TM gives Vac_Ti^{0} in ordered Hf0.2Ti0.8C in I4/m (pure-element reservoirs, 40-atom supercell) (remark: doubtful: it includes the strain energy of another functional's geometry) an energy of formation of 9.16 eV.
r2SCAN+rVV10 predicts that H_i^{0} in AsB2Nb5 in Fmmm (simulation box of 32 atoms) has a density of states within about 0.4 eV of the Fermi energy of 0.293 states/eV per atom.
r2SCAN+SOC predicts that a Cu4Pt3(100) slab in I4/mmm (6.8 Å thin film) has a density of states within about 0.2 eV of the Fermi energy of 0.573 states/eV per atom.
vdW-DF3-opt2 predicts that O substituting for N in ZnPbTi4N2 in P-6m2 (25% O) has a density of states within about 0.4 eV of the Fermi energy of 0.625 states/eV per atom.
DFT (PBEsol) gives CsO4Rb2Tc in I-42m a computed band gap of 0.67 eV.
HSE06 hybrid DFT gives a CaCu2Si(10-10) slab in P63/mmc (10.5 Å thin film) (remark: doubtful: it includes the strain energy of another functional's geometry) a specific surface energy of 1.30 J/m^2.
HSE12 predicts that BePSbSn in Cc has a computed band gap of 0.86 eV.
r2SCAN meta-GGA gives Ga substituting for Sn (site 2 of 2) in CaLaRu2Sn2 in P4mm (1 in 8) a density of states within about 0.4 eV of the Fermi energy of 0.500 states/eV per atom.